Computed values

[r2SCAN+rVV10//rev-vdW-DF2] CO* → C* + O* over Co–Si-terminated CoSi(100) bearing 3.4 CO per nm², surface cell area 1.17 nm² (remark: not checked against measurements; the surface itself rearranges; the energy of spin polarization is rev-vdW-DF2's; the slab's lower magnetic state isn't used): reaction energy (each species adsorbed separately) = 1.45 eV
[rev-vdW-DF2//r2SCAN+rVV10] OH-terminated α-cristobalite SiO2(101) with 4.9 OH nm⁻² as single silanols, reaction O-Zr(NEtMe)3* + OH → O-Zr(NEtMe)2(NMeCHMe)* + H2O (hydrogen abstraction by a radical; following O-H* + Zr(NEtMe)4 → O-Zr(NEtMe)3* + HNEtMe; the grafted Zr is bonded to one O and one OH of the surface), 1.63 nm² supercell (remark: not checked against measurements): reaction energy (from the separated reactants to the separated products) = -1.55 eV
[optB88-vdW//rev-vdW-DF2] reaction Si2H6* + Cl* → SiH3SiH2* + HCl* on Ni/Si-terminated NiSi(010) (axes b < a < c) (remark: not checked against measurements; an adsorbate has partly split): reaction energy (each species adsorbed separately) = 1.02 eV
[RPBE//rev-vdW-DF2] CH2CCH* + O* → CHCCH* + OH* step on the (100) surface of Ir (remark: not checked against measurements): reaction energy (each species adsorbed separately) = 0.35 eV
[optB88-vdW//rev-vdW-DF2] bond scission in Si3H8* giving SiH3SiH2* and SiH3* on the Si-terminated (10-12) facet of NbSi2 bearing 13.7 Si adatoms per nm², surface cell area 1.53 nm² (remark: not checked against measurements; the layer has a lower arrangement that the search missed): reaction energy (each species adsorbed separately) = -1.11 eV
[optB88-vdW//rev-vdW-DF2] reaction Ni(tmeda)(C2H5)Cl* → Ni(tmeda)Cl* + C2H5* on Ni(111), tmeda: tetramethylethylenediamine (remark: this method puts whole depositions too far uphill): reaction energy (each species adsorbed separately) = -0.69 eV
[r2SCAN+rVV10] TiN(111) with a full monolayer of NH in the next-layer N positions, reaction N-TiCl3* + NH2 → N-TiCl2(NH2)* + Cl (ligand's substitution by a radical; following N-H* + TiCl4 → N-TiCl3* + HCl; the grafted Ti is bonded to one N and two NH of the surface), 0.93 nm² surface cell (remark: not checked against measurements): reaction energy (from the separated reactants to the separated products) = 0.76 eV
[rev-vdW-DF2] reaction Ru(C2H5)Cp(CO)2* → Ru(C2H5)(CO)2* + (Cp)* on Ru(10-11) (remark: this method puts whole depositions too far uphill): reaction energy (each species adsorbed separately) = -1.52 eV
[r2SCAN+rVV10//rev-vdW-DF2] reaction Si3H8* → SiH3SiH2SiH2* + H* on Si-terminated tetragonal MoSi2(112) precovered with 3.6 (Cp) per nm², surface cell area 1.65 nm² (remark: not checked against measurements; the layer rearranges into a higher form than its reference, and a lower one may exist; the search may have missed a lower arrangement of the layer): reaction energy (each species adsorbed separately) = -0.12 eV
[rev-vdW-DF2] surface reaction Ni(tmeda)Cl2(a) + Al(CH3)3(a) → Ni(tmeda)Cl(a) + Al(CH3)3Cl(a) on a slab of Al-terminated NiAl(100), tmeda: tetramethylethylenediamine (remark: this method puts whole depositions too far uphill; a bond is so stretched that an adsorbate may be little more than its pieces): reaction energy (each species adsorbed separately) = -0.10 eV
[optB88-vdW//rev-vdW-DF2] the reaction Al(CH3)3* + ZrBr4* → Al(CH3)3Br* + ZrBr3* on Al-terminated D023-ZrAl3(110) (remark: this method puts whole depositions too far uphill): reaction energy (each species adsorbed separately) = 0.91 eV
[r2SCAN+rVV10//rev-vdW-DF2] CH3CH2OH* → CH3CHOH* + H* on Rh(111) precovered with 3.0 PF3/nm², surface cell area 1.01 nm² (remark: not checked against measurements; the slab's lower magnetic state isn't used): reaction energy (each species adsorbed separately) = -0.25 eV